DFT results

Boron incorporated on the silicon sublattice in 4H-silicon carbide (4H polytype, charge 0, spin 1/2, on the hexagonal site of Si, about Cs symmetry, nucleus: C with 1 B at 1.66 Å and 3 Si at 1.90 to 1.92 Å, 3.14 Å from the atom with the most spin) was studied in DD-PBE0 on HSE06 geometries, where its isotropic HFCC for ¹³C equals 6.74 MHz, its b(¹³C) (where A∥ = a + 2b) equals 3.88 MHz and its spin-up minus spin-down electron count in the atom's Voronoi cell equals 0.034 electrons. Within PBEsol on HSE06 geometries, substitutional oxygen in diamond (carbon) (charge -1, spin 1/2, about Cs symmetry, nucleus: C with 3 C at 1.46 to 1.48 Å, 2.94 Å from the atom with the most spin) is found to have an isotropic HFCC for ¹³C of 80.3 MHz, a b(¹³C) (where A∥ = a + 2b) of 30.5 MHz and a spin-up minus spin-down electron count in the atom's Voronoi cell of 0.260 electrons.